Simulation summary

Crystal & System & Theory & Remark & Result \\
\hline
cleavage of the Si(OH)$_2$-Si backbond by HF$_2$⁻ in water on an edge of the H-capped Si10 cage model of Si(100) & associative alternative to the lowest reaction path identified, at 1 M etchant with 3 more explicit waters & r2SCAN-D4/SMD//B3LYP-D4 & this method missed its lab check & ΔG‡(25 °C, largest rise from reactants or any earlier minimum) 60.5 kJ/mol \\
neutral Si–N hydrolysis of SiF3-NHSi(OH)3 (Si3N4 cluster model) in water & model with 3 extra explicit waters, reacting associatively in pure water & ωB97M-V/SMD//B3LYP-D4 & this method missed its lab check; ωB97M-V's Si-N barriers are far below those from measured etch rates & ΔG‡(25 °C, largest rise from reactants or any earlier minimum) 17.9 kJ/mol; log10 of the per-bond transition state theory rate in s⁻¹ at 25 °C in pure H2O 9.7 \\
the aqueous cleavage of the Ge-Ge bond of Ge(GeH3)3-GeH3 (a cluster model of germanium) by water (helped by H3PO4) & 3 further explicit waters, etchant at 1 mol/L, direct path with no adduct & PBE0-D3(BJ)/SMD//B3LYP-D4 & this method missed its lab check; ωB97M-V's barriers for Ge and SiGe are far above those from measured etch rates & ΔG‡(25 °C, largest rise from reactants or any earlier minimum) 181.5 kJ/mol; base-10 logarithm of the per-bond Eyring rate in s⁻¹ at 25 °C and an etchant concentration of 1 mol L⁻¹ -19.0 \\
the aqueous cleavage of the Si-F bond of Si(OH)3-F by OH⁻ & 2 further explicit waters, etchant at 1 mol/L, associative path & PBE0-D3(BJ)/SMD//B3LYP-D4 & this method missed its lab check & ΔG‡(25 °C, largest rise from reactants or any earlier minimum) 51.6 kJ/mol; base-10 logarithm of the per-bond Eyring rate in s⁻¹ at 25 °C and an etchant concentration of 1 mol L⁻¹ 3.8 \\